Calculated properties

Zr15Ge6C10 in P-3m1; r2SCAN meta-GGA; net magnetic moment μ 0.00 μ_B/atom
Pa2Ta4Al7 in R-3m; r2SCAN meta-GGA; net magnetic moment μ 0.19 μ_B/atom
Ca3Al2O6 in I4/mmm; r2SCAN meta-GGA; net magnetic moment μ 0.00 μ_B/atom
TaPt in P4/nmm; r2SCAN meta-GGA; net magnetic moment μ 0.00 μ_B/atom
CaAu2Ge2 in I4/mmm; r2SCAN meta-GGA; net magnetic moment μ 0.00 μ_B/atom
Ni3InBi in Pnma; HSE06 hybrid DFT; net magnetic moment μ 0.04 μ_B/atom
Co2TeO6 in P-31m; r2SCAN+U+rVV10; net magnetic moment μ 0.00 μ_B/atom
TiAu2Al5 in Pmma; r2SCAN meta-GGA; net magnetic moment μ 0.00 μ_B/atom
Li3ZrNbTe2O12 in P1; r2SCANh; net magnetic moment μ 0.00 μ_B/atom
WFePt2 in P4/mmm; r2SCAN meta-GGA; net magnetic moment μ 0.00 μ_B/atom
RaCd30S31 in R-3; r2SCAN meta-GGA; net magnetic moment μ 0.00 μ_B/atom
Zn3In3GaAl3SnSbN12 in P1; r2SCAN+rVV10; net magnetic moment μ 0.00 μ_B/atom
VFe3Co4 in R-3m; r2SCAN meta-GGA; net magnetic moment μ 2.04 μ_B/atom
Zn2Al2Se5 in C2; r2SCAN meta-GGA; net magnetic moment μ 0.00 μ_B/atom
Y4Pt2N in Fd-3m; DFT (PBEsol); net magnetic moment μ 0.00 μ_B/atom
CuPS3 in P42/mnm; HSE06 hybrid DFT; net magnetic moment μ 0.00 μ_B/atom